First-principles data

Within transition-state theory on r²SCAN+rVV10, one H2O molecule in amorphous SiBCN (hydrogen content 8 at.%, cell composition Si₂₈B₂₄N₅₄C₈H₁₀) (at one cell's bottleneck, centred 2.17 Å from the nearest atom of the undisturbed glass, closest contact O to H 2.06 Å) (remark: not checked against measurements; the glass is a bond-switching model; for the intact gas, which may also react with the glass; what the saddle joins is unconfirmed; the barrier is only a lower bound for its path; uncertain by an order of magnitude or more; a real film may be far more permeable) is found to have a base-10 logarithm of the gas permeability of that cell in mol/(m·s·Pa) at 200 °C in the dilute limit of -19.5 and a base-10 logarithm of the gas permeability of that cell in mol/(m·s·Pa) at 400 °C in the dilute limit of -18.2. Within CCSD(T)//PBE0-D3(BJ), the gas-phase reaction GaCl2(StBu) → GaCl2 + StBu (remark: not checked against measurements) is found to have a ΔH_diss(298 K) of the bond of 330.9 kJ/mol. Within DFT-LDA, monoclinic (P21/c) Hf0.5Zr0.5O2 with Er on 6.25% of the cation sites and compensating vacancies on 1.56% of the O sites (clamped to the polar phase's (001) plane at 0% biaxial strain, in its own lowest orientation, one quasi-random Hf15Zr15Er2O63 cell) (remark: not checked against measurements) is found to have a shortest edge length of the pseudo-cubic unit cell of 5.011 Å, a middle pseudocubic lattice parameter of 5.206 Å and a longest pseudocubic lattice constant of 5.249 Å. Within scalar-relativistic ωB97M-V, an isolated pair of neutral Cu and Rb atoms (lowest electronic state found, relative to the separate atoms) (remark: not checked against measurements) is found to have a pair potential V(r) at r = 2 Å of 0.760 eV, a pair potential V(r) at r = 2.2 Å of -0.379 eV and a pair potential V(r) at r = 2.4 Å of -1.028 eV. Boron at the silicon position complexed with an interstitial hydrogen atom in α-quartz silica (charge 0, C1 symmetry, atom: the defect's B, with 3 O as neighbours) was studied in r2SCAN meta-GGA, where its largest eigenvalue of the on-site force-constant matrix (all other atoms held fixed) equals 51.9 eV/Å², its middle eigenvalue of the on-site force-constant matrix with all other atoms held fixed equals 48.3 eV/Å² and its self-force constant along the softest principal axis with the rest of the lattice frozen equals 11.6 eV/Å². the reaction Cu(dmap)2* → Cu(CH3N(CH3)CH2CH(CH2)O)(dmap)* + H* on Al-terminated θ-CuAl2(001) precovered with 5.5 CH3 per nm² (1.83 nm² cell, dmap: 1-dimethylamino-2-propoxide) was studied in rev-vdW-DF2 (remark: the surface itself rearranges; the layer rearranges into a higher form than its reference, and a lower one may exist), where its TS C···H distance (bond cleavage) equals 1.68 Å, its ν_imag of the transition state (magnitude, slab frozen) equals 1095 cm⁻¹, its total net Bader charge of the adsorbed species in the TS geometry equals -2.73 e and its ZPE difference between transition state and initial state equals -0.20 eV. Within rev-vdW-DF2, the decomposition step of surface-bound cyclic C(CCH)CHCHCHCH to cyclic C(CCH)CCHCHCH plus adsorbed H on Al/Ir-terminated IrAl(110) (remark: not checked against measurements) is found to have an energy change of the surface reaction, each species adsorbed on its own of -0.10 eV. Within r2SCAN meta-GGA, N on As's site next to interstitial H in zinc-blende GaAs (F-43m) (in its lowest form at each charge) is found to have a V_rel (q = 0) of -10.9 Å³, a strain derivative of the formation energy in charge state 0 under tensile biaxial strain in the (001) plane of 57 meV/%, a strain sensitivity of the defect formation energy under [110] uniaxial tensile stress, signed minimum over orientations (q = 0) of -18 meV/% and a strain derivative of the defect formation energy for uniaxial stress along [110] (tensile strain positive), charge state 0, maximum over defect orientations of 73 meV/%. Within ωB97M-V/SMD//B3LYP-D4, the aqueous cleavage of the Si-O bond of Si(OSiH3)3-OH (a cluster model of SiO2) by H3PO4 with H3O⁺ (3 further explicit waters, etchant at 1 mol/L, its parts already together, associative path) (remark: this method missed its lab check) is found to have a relative Gibbs energy of the pre-reactive complex (25 °C, separated reactants as zero) of 24.4 kJ/mol, a relative Gibbs energy of TS1 (Si-O bond forming and H transfer, 25 °C, separated reactants taken as zero) of 59.4 kJ/mol, a ΔG_IM relative to the sum of the isolated reactants (adduct intermediate, T = 25 °C) of 55.0 kJ/mol and a Gibbs free energy of the product complex relative to the separated reactants at 25 °C of 10.6 kJ/mol. Within r²SCAN+rVV10, lithium- and vanadium-codoped wurtzite AlN, with 4.17% and 4.17% of cation sites occupied, respectively (stress-free, one quasi-random Al44Li2V2N48 cell, uniform polarization reversal through the layered hexagonal structure) is found to have a transition-state cell volume normalised by the number of cation sites of 19.70 Å³, a c/a ratio at the transition state of 1.309 and a calculated E_gap (at the transition state) of 0.60 eV. a near-interface Si vacancy in HfO₂/Si(001) (1.7 Å into the Si from interface 1, the upper (001) face of Si against HfO2, at a site bonded to 4 Si, Fermi level at the VBM of Si, against Si) was studied in r2SCAN meta-GGA (remark: one site in one model; not converged with the cell's size; not checked against measurements), where its formation energy, charge state 0 equals 3.45 eV and its formation energy, charge state -1 equals 3.90 eV. gaseous ZrBr3 (name: zirconium tribromide) was studied in B2GP-PLYP-D3(BJ)//ωB97X-D3(BJ) (remark: not checked against measurements; a ground state's spin is unsure), where its electron affinity (adiabatic) equals 1.41 eV and its anion vertical electron detachment energy (VEDE) equals 1.67 eV.